Simulation summary

r²SCAN predicts that an O atom (bonded to 3 In and 1 Ga; to 2 In and 1 Ga without the defect; 2.65 Å from the defect) at interstitial H (charge -1; as H on metal; nearest metals Ga at 1.6 Å, In at 2.7 Å, Ga at 2.7 Å, Ga at 2.9 Å and Zn at 2.9 Å) in InGaZnO4 (amorphous, low density, 5.24 g/cm³) (remark: not checked against measurements; a learned potential made the glass; usually not the lowest form at this charge; without the cell's charged background, about 0.2 eV higher per unit of positive charge; with the core hole its sign may differ) has an O 1s binding energy shift without final-state effects, relative to the O average in the defect-free film of -0.20 eV and a defect-induced initial-state shift in the O 1s binding energy of the same atom of -0.27 eV.